crystal  system  theory  remark  result
oxygen vacancy near the a-Al2O3/a-InGaZn4O7 interface  2.2 Å into the amorphous InGaZn4O7 from interface 1  HSE06  one site in one model; the glass itself may hold the carrier; a lower structure may be missing; this method missed its lab check  +2/0 CTL referenced to the VBM of amorphous InGaZn4O7 1.93 eV
hydrogen interstitial close to the amorphous HfO2/amorphous InGaZn4O7 interface  5.8 Å into the amorphous HfO2 from interface 2, bonded to 1 O at charge +1, bonded to 2 Hf at charge -1  TASK  one site in one model; one charge is only metastable; its depth differs with its charge; the same calculation in HSE06 missed its lab check  +1/0 CTL referenced to the VBM of amorphous InGaZn4O7 5.30 eV; +1/-1 CTL referenced to the VBM of amorphous InGaZn4O7 3.30 eV